With PBE0, we obtain for In3Y5O12 [P1, no. 1] (remark: doubtful: it includes the strain energy of another functional's geometry) an energy of mixing from In2O3 and Y2O3 in the Pbcn structure of 1.313 meV/atom.